SnSi7 (P21/m), neutral F interstitial, 32-atom cell, Si-rich by DFT (LDA) (remark: doubtful: it includes the strain energy of another functional's geometry) => formation energy E_f -2.55 eV
4H-CSi, (10-10) surface plane, H-passivated thin film, t = 10.7 Å by DFT (LDA) => calculated bandgap energy 2.51 eV [observed: bulk CSi (4H, P63mc): band gap 3.3 eV]
BaCa2Mg (P4/mmm, #123), (110) surface plane, 11.1 Å thick layer by hybrid DFT (HSE06) => density of electronic states g(E) within roughly 0.2 eV on either side of the Fermi level 1.145 states/eV per atom
Pt5Ni4, (001) film, about 8 Å thick ({210} on the underlying cubic axes), with Ir for the outermost Ni by DFT-PBEsol => workfunction 5.30 eV
Al4Co6Ga2InZn (C2/m, #12) by vdW-DF2 (remark: doubtful: it includes the strain energy of another functional's geometry) => formation energy from the elements -0.17 eV atom⁻¹
BaAg5Zn2 (Immm), (010) surface, 11.4 Å film by DFT-PBEsol => workfunction 3.73 eV
CaGe4O9 (C2, #5) by DFT-PBEsol => electron band mass 0.35 m_e
Ag3Al4CuLa2 (P-4m2, #115) by PET-MAD-S 1.6 (machine-learned potential) => incompressibility 79 GPa
B4Mo2NbV (Amm2, #38), Ga dopant on a B site (site 1 of 3), 1 out of 12 by hybrid DFT (HSE06) => density of electronic states g(E) within roughly 0.4 eV on either side of the Fermi level 0.340 states/eV per atom
FePt3 (P4/mmm, #123), Ir dopant on a Fe site, 1 out of 8 by TASK => density of electronic states g(E) within roughly 0.4 eV on either side of the Fermi level 0.766 states/eV per atom, spin polarization near the Fermi level -1.15 %, M_tot per cell 3.957 Bohr magnetons, maximum local spin moment 3.705 Bohr magnetons
Fe3Al2 (Fdd2), (010) surface, 6.1 Å film by MEAM (force field) (remark: doubtful: the cells may differ in a second way, such as a distortion that only some of them made, so their differences needn't come from the stated change) => E_surf 1.84 J/m²
AgAuSn (F-43m, #216), neutral vacancy on the Ag sublattice, simulation box of 24 atoms by DFT (r2SCAN) => density of electronic states g(E) within roughly 0.4 eV on either side of the Fermi level 0.388 states/eV per atom
AuBa3 (Cmcm, #63), neutral H at an interstitial site, in the gold-rich limit, using a cell of 24 atoms by PET-OMat-S (machine-learned potential) => formation energy E_f -0.62 eV
CHf4N (Cmmm, #65), (010) surface plane, 15.1 Å thick layer by hybrid DFT (HSE06) => workfunction 3.46 eV
Ge9Si2Sn3 (P1, #1), neutral Si antisite on the Sn site (site 1 of 3), simulation box of 28 atoms by DFT-PBEsol => density of electronic states g(E) within roughly 0.4 eV on either side of the Fermi level 0.063 states/eV per atom
MnPtSe4 (P2/m, #10) by SCAN+rVV10 => magnetization M 0.51 Bohr magnetons per atom